Crystal, Space group, Case, Functional, Remark, Result, observed
Hf3VN4, No. 65, -, PBEsol, -, a-axis length 6.215 angstrom; b-axis lattice constant 8.840 angstrom; c 3.147 angstrom, -
MnAs2O6, P-31m, -, PBEsol, -, calculated band gap 0.31 eV, -
AlNb2, No. 194, "neutral v_Al center, cell size N_atoms = 36", PBEsol, -, electronic DOS in a window of about ±0.4 eV centered on the Fermi energy 0.658 states/eV per atom, -
Sn2Ge2HfSi3O16, No. 25, -, r2SCAN, -, formation enthalpy -2.33 eV per atom, -
(11-20)-oriented NaCrSe2 surface, No. 166, 7.6 Å thick film, r2SCAN, doubtful: it includes the strain energy of another functional's geometry, surface energy γ 0.74 J/m2, -
CaPd2As2, No. 123, -, r2SCAN, -, a-axis length 4.205 angstrom; c 5.434 angstrom; theoretical density 6.960 g/cm3; average nearest-neighbor distance 2.683 angstrom; Ca–neighbour distance averaged over the 16 closest atoms 3.334 angstrom, -
(100)-oriented GeSiO4 surface, No. 31, 8.4 Å thick film, PBE, -, conduction band minimum below the vacuum level 5.81 eV, -
δ-MoN, P63mc, "In substituting for Mo (site 1 of 2), 1 in 16", PET-OMat-S (machine-learned potential), -, substitution energy 3.82 eV, -
Mg5ZnO6, No. 12, "N_O center (next to 5 Mg and 1 Zn), 1 out of 12", HSE03, -, calculated max. energy gap near E_F 2.924 eV; calculated HOMO-LUMO energy gap ΔE_HL 0.000 eV; total magnetization of the cell 1 μB; max. atomic spin moment m_s 0.498 μB, -
MnCo, P4/mmm, -, SCAN, -, electronic DOS in a window of about ±0.4 eV centered on the Fermi energy 1.105 states/eV per atom; electron spin polarization in an energy window around E_F 10.39 %; max. atomic spin moment m_s 1.243 μB, -
W2S3Se, No. 8, "free-standing 2D crystal, 1L nanosheet", r2SCAN, doubtful, ionization potential (IP) 5.53 eV, -
CrNbC2, R-3m, -, PBE, -, a-axis length 3.102 angstrom; c 14.46 angstrom, -
(11-20)-oriented InBP2 surface, No. 156, 7.3 Å thick film, PBE, -, conduction band minimum below the vacuum level 4.25 eV, -
triclinic potassium iodate, -, "Si_I center (site 4 of 4), Si doping level: 12.5%", PBE0, -, calculated max. energy gap near E_F 3.732 eV; calculated HOMO-LUMO energy gap ΔE_HL 1.180 eV; total magnetization of the cell 1 μB; max. atomic spin moment m_s 0.167 μB, "undoped KIO3 (P1): optical gap = 4.02 eV (single crystal, 298 K, optical absorption edge)"
TiTaC2, Pmm2, "neutral C vacancy (next to 2 Ta and 4 Ti), 32-atom cell, from the pure elements", SevenNet-l3i5 (machine-learned potential), -, defect formation enthalpy ΔH_f -0.70 eV, -
BaPbTiSnO6, No. 6, -, MACE-MPA-0 (machine-learned potential), -, maximum zone-centre vibrational frequency of the computational cell 657.2 1/cm; mixing energy relative to BaPbTi2O6 and BaPbSn2O6 in the Pmm2 structure 3.453 meV/atom, -
ZrTa2C3, P-3m1, "(10-10) surface, 5.5 Å film", optB88-vdW, doubtful: it includes the strain energy of another functional's geometry, surface energy γ 3.96 J/m2, -
Zr2CN, Pmmm, "neutral Zr vacancy (next to 2 C and 4 N), under +3% of biaxial strain in the (100) plane ({110} on the underlying cubic axes), 32-atom cell", PBEsol, -, average outward displacement of the defect's nearest neighbors 0.132 angstrom; largest displacement of a host atom 0.147 angstrom, -
(110)-oriented zinc-blende gallium arsenide surface, -, 10.2 Å thick film, LDA, doubtful: it includes the strain energy of another functional's geometry, surface energy γ 0.78 J/m2, "surface energy = 0.76 J/m² (single crystal, (110) face, double cantilever beam)"
TiSeTe, R3m, "sheet, 5 layers", PBE+D3(BJ), -, average nearest-neighbor distance 2.627 angstrom; thickness between the outermost atoms 29.63 angstrom; mean layer spacing 6.556 angstrom, -
(110)-oriented L10 NiFe surface, No. 123, 8.9 Å thick film, PBE, -, electronic DOS in a window of about ±0.2 eV centered on the Fermi energy 0.854 states/eV per atom; max. atomic spin moment m_s 2.963 μB, -
(001)-oriented TiGeSi surface, No. 15, 10.8 Å thick film, PBE, -, electron work function 3.92 eV, -
hcp Tc, P63/mmc, "(0001) surface, 4.4 Å film", PBEsol, -, electronic DOS in a window of about ±0.2 eV centered on the Fermi energy 1.097 states/eV per atom, -
InGaNAs, P3m1, -, PBEsol, -, a-axis length 3.752 angstrom; c 6.185 angstrom; theoretical density 6.023 g/cm3; average nearest-neighbor distance 2.131 angstrom; min. internuclear distance 1.946 angstrom, -